DFT results

Task: estimate the rev-vdW-DF2 result for Al(CH3CH(CH2)CH3)3 adsorbed on Al/Ni-terminated NiAl(110) precovered with 1.8 acac per nm² (1.64 nm² cell, acac: acetylacetonate) (remark: this method missed its lab check on clean surfaces; an adsorbed state may be short-lived).
Answer: adsorption energy relative to that on the clean surface (positive = destabilized) 0.08 eV

Task: estimate the r²SCAN+rVV10//rev-vdW-DF2 result for Ru(dmpd)2 adsorbed on Ru(10-15) precovered with 11.8 H per nm² (1.69 nm² cell, dmpd: 2,4-dimethylpentadienyl) (remark: the same calculation in rev-vdW-DF2 missed its lab check on clean surfaces; an adsorbed state may be short-lived; it binds differently on the clean surface).
Answer: adsorption energy relative to that on the clean surface (positive = destabilized) 2.45 eV

Q: What does optB88-vdW//rev-vdW-DF2 give for HI adsorbed on the MeCp-precovered Ir(111) surface (1.9 MeCp/nm²) (in-plane cell area 1.61 nm²) (remark: the same calculation in rev-vdW-DF2 missed its lab check on clean surfaces; an adsorbed state may be short-lived; the clean surface was searched harder than the layer; the clean surface's cell may differ in width)?
A: The adsorption energy relative to that on the clean surface (positive = destabilized) is 0.18 eV.

Q: What does r²SCAN+rVV10//rev-vdW-DF2 give for CH₃ on Si-terminated tetragonal MoSi₂(112) with 1.8 C₆H₆ nm⁻² preadsorbed (in-plane cell area 1.65 nm²) (remark: the same calculation in rev-vdW-DF2 missed its lab check on clean surfaces; an adsorbed state may be short-lived; the clean surface's cell may differ in width)?
A: The adsorption energy relative to that on the clean surface (positive = destabilized) is 0.32 eV.